DFT results

Within DD-PBE0 on HSE06 geometries, the Ga vacancy complexed with a substitutional Hf impurity at the In site in monoclinic InGaZnO4 (indium gallium zinc oxide) (P2/m) (Ga and Zn ordered in rows, charge -1, spin 1/2, on the In site with 6 O at a mean 2.19 Å, about C1 symmetry, nucleus: Ga with 5 O at 1.80 to 2.17 Å, 2.17 Å from the atom with the most spin) (remark: the isotropic part lacks core polarization) is found to have an isotropic ⁶⁹Ga hyperfine coupling a of -45.9 MHz and an axial ⁶⁹Ga hyperfine coupling b (A∥ = a + 2b) of -0.84 MHz.
Within HSE06, F in an interstitial position in GaN (gallium mononitride) (charge 0, spin 1/2, about Cs symmetry, nucleus: Ga with 4 N at 1.88 to 1.95 Å, 1.88 Å from the atom with the most spin) (remark: this charge is never the stable one; the isotropic part lacks core polarization) is found to have an isotropic ⁶⁹Ga hyperfine coupling a of -106 MHz and an axial ⁶⁹Ga hyperfine coupling b (A∥ = a + 2b) of 2.29 MHz.
Mn on Ga's site in β-Ga2O3 (C2/m) (charge +1, spin 3/2, on the Ga site with 6 O at a mean 2.00 Å, about Cs symmetry, nucleus: Ga with 4 O at 1.82 to 1.87 Å, 3.35 Å from the atom with the most spin, mean of 2 alike) was studied in HSE06 (remark: the isotropic part lacks core polarization), where its isotropic ⁶⁹Ga hyperfine coupling a equals 9.07 MHz and its axial ⁶⁹Ga hyperfine coupling b (A∥ = a + 2b) equals 0.88 MHz.